DFT results

Calculations on the reaction SnCl4 → SnCl3* + Cl* (opening one of the surface's Si-Si bonds) on Si(110), with one H on each top Si atom (1.25 nm² cell, gas at 10 Pa) with transition-state theory on r2SCAN+rVV10 (remark: this method missed its lab check on sticking probabilities; a lower path may exist; with estimated vibrations) yield a lg(A/s⁻¹) for the forward reaction of the adsorbed reactant, T = 250 °C of 12.1 and a lg(k/s⁻¹) for the reaction starting from the adsorbed state, 250 °C of -9.0.

With LAK on r2SCAN geometries, we obtain for the 4H polytype of SiC (P6₃mc) with indium substituted for 2.78% of its carbon atoms (1.3×10²¹ dopants per cm³) (periodic supercell, dopant charge state q = 0, h site next to 4 Si, undoped r2SCAN cell parameters, site point group 3m, SOC not included) (remark: not checked against measurements; another form is close in energy, and other methods may prefer it) a calculated mean energy of the third-lowest minority-spin impurity band in the gap (above the valence band edge) of 2.25 eV, a calculated bottom of the third-lowest minority-spin impurity band in the gap (above the valence band edge) of 1.90 eV, a calculated top of the third-lowest minority-spin impurity band in the gap (above the valence band edge) of 2.52 eV, a filling of the third-lowest minority-spin impurity band in the gap of 21 %, a share on In of the third-lowest minority-spin impurity band in the gap of 31 % and a share on In's neighbors of the third-lowest minority-spin impurity band in the gap of 27 %.